First-principles data

silicon-carbon-nitrogen-oxygen glass (11 at.% Si, 69 at.% C, 13 at.% N and 7 at.% O, 3.003 g/cc)
functional: r2SCAN+rVV10
remark: a learned potential made the glass; the glass is under strong stress; the alloy has partly unmixed
P: 10.6 GPa

SiC<sub>4.882</sub> glass (2.499 g/cc)
functional: r2SCAN+rVV10
remark: a learned potential made the glass
P: -1.1 GPa

Si<sub>0.169</sub>C<sub>0.753</sub>N<sub>0.078</sub>:H glass (23 at.% H, 2.253 g/cc)
functional: r2SCAN+rVV10
remark: a learned potential made the glass
P: 3.1 GPa

Si<sub>0.579</sub>C<sub>0.126</sub>N<sub>0.295</sub>:H glass (5 at.% H, 2.424 g/cc)
functional: r2SCAN+rVV10
remark: a learned potential made the glass
P: -4.2 GPa

Si<sub>0.221</sub>B<sub>0.324</sub>N<sub>0.456</sub>:H glass (32 at.% H, 2.492 g/cc)
functional: r2SCAN+rVV10
remark: a learned potential made the glass
P: 8.3 GPa

Si<sub>0.877</sub>C<sub>0.123</sub>:H glass (35 at.% H, 2.213 g/cc)
functional: r2SCAN+rVV10
remark: a learned potential made the glass; the alloy has partly unmixed
P: 6.5 GPa

amorphous B60N27H8Si5 at 2.475 g/cm³
functional: r2SCAN+rVV10
remark: a learned potential made the glass
P: 1.9 GPa

C:H glass (19 at.% H, 2.819 g/cc)
functional: r2SCAN+rVV10
remark: a learned potential made the glass; the glass is under strong stress
P: 17.8 GPa

an amorphous solid of 25.8% H, 43.4% N, 30.8% Si by atoms, at 2.3 g/cm³
functional: r2SCAN+rVV10
remark: a learned potential made the glass
P: -2.5 GPa

B<sub>0.6</sub>N<sub>0.4</sub>:H glass (35 at.% H, 1.960 g/cc)
functional: r2SCAN+rVV10
remark: a learned potential made the glass
P: 6.2 GPa